DFT results

[PET-OMat-S (machine-learned potential)] Cr1 La1 O2 S1 in #123 (remark: not the ground state): elastic constant C44 = 35.26 GPa, Poisson's ratio (Hill average) = 0.275, longitudinal speed of sound in a polycrystal = 6.274 km/s, transverse speed of sound in a polycrystal = 3.495 km/s, elastic Debye temperature = 468.4 K
[GGA-PBE] cubic perovskite CaZrO3 (remark: doubtful): hole mass (harmonic mean over directions) = 1.277 m_e
[MACE-MPA-0 (machine-learned potential)] Mo3 N4 Ti1 in #164: elastic constant C44 = 160.4 GPa, Poisson's ratio (Hill average) = 0.301, longitudinal speed of sound in a polycrystal = 8.820 km/s, transverse speed of sound in a polycrystal = 4.703 km/s, elastic Debye temperature = 727.4 K
[DFT-LDA] CrGeTe3, sheet, +2.4% biaxial strain in its plane: electron affinity = 4.9 eV